Simulation summary

a-InGaZnO₄ obtained at a quenching rate of 270 K ps⁻¹, Zn atom (bonded to 4 O; 3.90 Å from the defect) at an O vacancy (charge 0; the missing O was bonded to 2 In and 1 Zn; nearest metals Zn at 1.7 Å, In at 1.9 Å, In at 2.4 Å, Zn at 2.9 Å and Zn at 3.1 Å); LAK on r²SCAN geometries (remark: such values missed their lab check; a learned potential made the glass); quadrupole coupling C_Q of ⁶⁷Zn -27.1 MHz